DFT results

Within transition-state theory on HSE06-D3(BJ)//r²SCAN+rVV10, MoO2Cl2 adsorbed on a full inhibitor layer of benzotriazole (bound by benzotriazole + OH* → C6H4N3* + H2O; 2.1 per nm²) on amorphous SiO$_2$ with 4.1 OH/nm² (in-plane cell area 1.45 nm²) (remark: not checked against measurements; one patch of a glass that a learned potential made; the slab has a lower form; with estimated vibrations) is found to have a k$_B$ T² d ln k$_{des}$/dT for molecular desorption at 400 °C of 1.21 eV, a base-10 logarithm of the rate constant for desorption of the intact molecule in s⁻¹ at 250 °C of 5.6, a base-10 logarithm of the rate constant for desorption of the intact molecule in s⁻¹ at 400 °C of 8.3 and a base-10 logarithm of the rate constant for desorption of the intact molecule in s⁻¹ at 550 °C of 9.9.